First-principles data

At the r2SCAN level, antimony at the silicon position (site 3 of 5) in SiC in P3m1, trigonal (1 out of 20) shows a lattice parameter a of 3.102 Å, a lattice parameter c of 12.67 Å, a ⟨dNN⟩ (dopant site, 4-fold coordination) of 2.059 Å and a relative change in mean atomic volume of 2.290 %.

According to HSE06@PBE, CdZn2S2Se in Imm2, orthorhombic has a calculated bandgap energy of 2.08 eV.

According to PBEsol, the (11-20) surface of PtCdAl4 in R-3m (4.3 Å film) has an E_surf of 1.15 J m⁻².

At the HSE06 level, As substituting for S in a sheet of GeS (1 in 16) shows a calculated max. energy gap near EF of 1.220 eV, a calculated ε(lowest unoccupied) − ε(highest occupied) of 0.103 eV and a maximum local spin moment of 0.135 μ_B.

At the PBEsol level, a neutral calcium-site vacancy in LiCaN in Pnma, orthorhombic (simulation box of 24 atoms) shows a total spin magnetic moment of the cell of 2 μ_B and a maximum local spin moment of 0.353 μ_B.

At the r2SCAN level, MoSeTe in P-6m2 shows a calculated max. energy gap near EF of 0.441 eV and a calculated ε(lowest unoccupied) − ε(highest occupied) of 0.441 eV.

At the PBE level, Nb substituting for Hf in FeB-type HfSi in Pnma (6.25% Nb) shows a density of electronic states g(E) within roughly 0.4 eV on either side of the Fermi level of 0.299 states/eV per atom.

According to PBE, the (100) facet of Co2NiSi6 in I4/mmm, tetragonal (7.6 Å thick film) has a vacuum work function of 4.98 eV.